[r2SCAN meta-GGA] substitutional O on the C sublattice with added H, close to the interface of SiO₂ on 4H-SiC(112̄0), 2.5 Å into the 4H-SiC from interface 1 (remark: one site in one model; not checked against measurements): H binding energy, interstitial reference 6.8 Å into the 4H-SiC (positive = bound), p-type limit with EF at the 4H-SiC VBM = 1.77 eV, binding energy of H (positive for bound) referenced to the H interstitial 6.8 Å deep in 4H-SiC, EF at midgap of 4H-SiC = 2.78 eV, ΔEb (positive if bound) with respect to H_i 6.8 Å deep in the 4H-SiC, EF = E_CBM(4H-SiC) = 1.04 eV